bare Co(0001), surface Co atom (bonded to 9 Co, and to Cl and Si of the adsorbate; 0.1 Å above the adsorbate-free surface's top heavy atom; one of 2 alike) beside the adsorbed product of the step SiCl4 → SiCl3* + Cl*, coverage 1.19 per nm² by r2SCAN+rVV10 (remark: the product may have lower forms) => shortest bond length Co-Co 2.43 Å, longest bond length Co-Co 2.52 Å, bond length Co-Cl (to the adsorbate) 2.52 Å, bond length Co-Si (to the adsorbate) 2.71 Å